{"formula": "monoclinic Cu2CdGeTe2Se2", "sg": "C2, no. 5", "xc": "r2SCAN+rVV10", "flatness of the equilibrium shape": 1.16, "share of the equilibrium shape on its main form of face [%]": 19}
{"formula": "triclinic ordered Hg0.125Cd0.875GaPS", "sg": "P1, no. 1", "xc": "r2SCANh", "formation energy [eV/atom]": -0.6}
{"formula": "orthorhombic Mg2GaSbN4", "sg": "Pmn21, no. 31", "xc": "HSE06 with spin-orbit coupling where it matters, at 300 K", "density-of-states mass of the holes in HSE06 [mₑ]": 3.27}
{"formula": "YTa3O9", "sg": "P21/m", "xc": "DFT (LDA)", "binding energy of a hydrogen-like donor [meV]": 11.3, "orbital radius of a hydrogen-like donor [Å]": 13.9, "static permittivity that screens a point charge": 47.8}